[CAM-B3LYP] NaLiMgCoF₆ (space group R3): K_0 = 81 GPa
[MS-PBEl] half-Heusler MgPdSb, tin-for-antimony substitution (Sn_Sb), Sn doping level: 12.5%: electronic density of states near the Fermi level (within about 0.4 eV) = 0.369 states/eV per atom
[SevenNet-0 (machine-learned potential)] Sc₃AlGe₂Se₂ (space group I4/mmm): volume per atom = 21 Å³/atom
[r²SCAN+D3(BJ)] As2S3 (space group Pnma), Ge substituting for As (5-fold site), 6.25% Ge (remark: doubtful: the cells may differ in a second way, such as a distortion that only some of them made, so their differences needn't come from the stated change): cell parameter a = 11.22 Å, unit-cell parameter b = 3.517 Å, unit-cell parameter c = 11.18 Å, relative change in volume per atom = 0.831 %